{"formula": "amorphous Ga2O3 (a-Ga2O3)", "case": "Ga atom (bonded to 4 O at 1.83 to 1.89 Å) (the lower in coupling of 2 such), no defects, quench #3", "xc": "HSE06 on r²SCAN geometries", "remark": "such values missed their lab check; a learned potential made the glass", "quadrupole coupling C_Q of ⁷¹Ga [MHz]": -15.8}
{"formula": "low-density a-InGaZnO4 model with ρ = 4.75 g·cm⁻³", "case": "Ga atom (bonded to 4 O at 1.81 to 1.92 Å), no defects, quench #8", "xc": "r²SCAN", "remark": "such values missed their lab check; a learned potential made the glass", "quadrupole coupling C_Q of ⁷¹Ga [MHz]": -16.9, "field-gradient asymmetry η": 0.58}
{"formula": "amorphous mixed oxide of indium, gallium and zinc in the atomic proportions 2:2:1", "case": "Ga atom (bonded to 6 O at 1.87 to 2.05 Å), no defects, quench #5", "xc": "LAK on r²SCAN geometries", "remark": "such values missed their lab check; a learned potential made the glass", "quadrupole coupling C_Q of ⁷¹Ga [MHz]": -17.7}
{"formula": "amorphous mixed oxide of indium, gallium and zinc in the atomic proportions 1:1:2", "case": "Ga atom (bonded to 4 O; 2.46 Å from the defect) at an O vacancy (charge +2; the missing O was bonded to 2 In and 1 Ga; nearest metals In at 2.2 Å, Ga at 2.5 Å, In at 2.5 Å, Zn at 3.4 Å and In at 3.9 Å)", "xc": "r²SCAN", "remark": "such values missed their lab check; a learned potential made the glass; includes a lasting rearrangement of the glass", "quadrupole coupling C_Q of ⁷¹Ga [MHz]": -21.7, "field-gradient asymmetry η": 0.78}